formula, space group, method, mean density of states in a window of roughly ±0.2 eV centred on E_F [states/eV per atom], mean magnitude of the group velocity on the Fermi surface [10⁵ m/s]
tetragonal HfTaMo2, "P4/mmm, tetragonal", DFT (r2SCAN), 1.174, 4.803